| crystal | system | method | remark | thermochemical threshold energy at 0 K [eV] |
|---|---|---|---|---|
| the gas-phase dissociative electron attachment e⁻ + TiCl4 → TiCl3⁻ + Cl | - | r2SCAN-D4//ωB97X-D3(BJ) | not checked against measurements | 2.32 |
| gas-phase dissociative ionization e⁻ + InCl2(OSiMe3) → InCl(OSiMe3) + Cl⁺ + 2 e⁻ | - | r2SCAN-D4//ωB97X-D3(BJ) | not checked against measurements | 16.71 |
| the gas-phase dissociative electron attachment e⁻ + SiCl(OEt) → Si(OEt)⁻ + Cl | - | r2SCAN-D4//ωB97X-D3(BJ) | not checked against measurements | 4.01 |
| gas-phase EI fragmentation pathway CF₂ICF₂I + e⁻ → CF₂ICFI + F⁺ + 2e⁻ | parent molecule: tetrafluoro-1,2-diiodoethane | r2SCAN-D4//ωB97X-D3(BJ) | - | 22.17 |
| the gas-phase ion-pair formation e⁻ + TiH2Cl2 → TiH2Cl⁺ (rearranged) + Cl⁻ + e⁻ | - | CCSD(T)//ωB97X-D3(BJ) | not checked against measurements; some of this molecule's thresholds have a large triples correction | 8.55 |
| gas-phase dissociative ionization e⁻ + Ta(NtBu)(NMe2)3 → Ta(NMe2)3 + NtBu⁺ (rearranged) + 2 e⁻ | - | r2SCAN-D4//ωB97X-D3(BJ) | not checked against measurements | 11.99 |
| dissociative electron attachment to gas-phase SiCl₃Br yielding SiCl₂Br⁻ + Cl | - | CCSD(T)//ωB97X-D3(BJ) | not checked against measurements | 1.62 |
| gas-phase dissociative ionization e⁻ + Si(nPr)Cl3 → SiCl3 + nPr⁺ (rearranged) + 2 e⁻ | - | ωB97M-V//ωB97X-D3(BJ) | not checked against measurements | 11.04 |
| gas-phase dissociative electron attachment e⁻ + SnEt2 → SnEt + C2H5⁻ | - | CCSD(T)//ωB97X-D3(BJ) | not checked against measurements | 2.42 |
| gas-phase dissociative ionization e⁻ + TaCl3(NMe2) → TaCl2(NMe2) + Cl⁺ + 2 e⁻ | - | ωB97M-V//ωB97X-D3(BJ) | not checked against measurements; a ground state's spin is unsure; spin-contaminated | 17.54 |
| gas-phase dissociative electron attachment e⁻ + Se(OH)(OMe) → Se(OH) + OCH3⁻ | - | PBE0-D3(BJ)//ωB97X-D3(BJ) | not checked against measurements | 0.91 |
| gas-phase dissociative electron attachment e⁻ + Mo(iPrCp)H → Mo(iPrCp) + H⁻ | - | ωB97M-V//ωB97X-D3(BJ) | not checked against measurements; a ground state's spin is unsure | 2.44 |